First-principles data

| compound | space group | case | method | remark | principal ¹⁷O hyperfine value (smallest in size) [MHz] | principal ¹⁷O hyperfine value (middle in size) [MHz] | principal ¹⁷O hyperfine value (largest in size) [MHz] | core-polarization part of the isotropic ¹⁷O hyperfine coupling [MHz] |
|---|---|---|---|---|---|---|---|---|
| orthorhombic hafnium dioxide | Pca2_1, no. 29 | scandium replacing hafnium next to nitrogen replacing oxygen, charge +1, spin 1/2, on the O site with 3 Hf at a mean 2.10 Å, about C1 symmetry, nucleus: O with 1 N at 1.39 Å, 2 Hf at 2.20 to 2.41 Å and 1 Sc at 2.27 Å, 1.39 Å from the atom with the most spin | HSE06 | the electron may be partly the host's own | 8.96 | 12.6 | -56.4 | 16.4 |